First-principles data

| formula | case | theory | remark | ΔE‡ relative to the adsorbed reactants [eV] | transition state energy E_TS referenced to the non-interacting reactants [eV] | transition-state energy relative to the adsorbed products [eV] | effective activation barrier E_eff (maximum height of any state above any preceding state, desorption included) [eV] |
|---|---|---|---|---|---|---|---|
| hydroxylated α-cristobalite SiO2(101) (single silanols, 4.9 OH/nm²) | reaction O-H* + SiCl4 + NMe3 → O-SiCl3* + NMe3·HCl (first ligand exchange), 1.63 nm² surface cell | HSE06-D3(BJ)//r2SCAN+rVV10 with a CCSD(T) cluster correction | r2SCAN+rVV10 missed its lab check on barriers; a lower path may exist | 0.81 | -0.58 | 2.15 | 1.51 |